Simulation summary

Crystal & Symmetry & Case & Method & Calculated smallest direct gap [eV] \\
\hline
Li2SiO3 & Cmc21 & (110) surface, 4.7 Å film & PBEsol+D3(BJ) & 3.927 \\